Simulation summary

With DFT-HSE06, we obtain for rhombohedral SrVF₆ (R3̄m, rhombohedral) a lowest optical phonon at the zone centre (negative if imaginary) of -515.3 cm⁻¹.